Pb7S4Se3 (R-3m), R-3m order with 43% unlike pairs by PET-OMat-S (machine-learned potential) -> relative energy vs. the R-3m ordering with 29% heteroatomic pairs 0.308 meV per atom